Task: estimate the r²SCAN-D4//ωB97X-D3(BJ) result for gaseous B(NHMe)3 (name: tris(methylamino)borane) (remark: not checked against measurements).
Answer: adiabatic ionisation energy 7.57 eV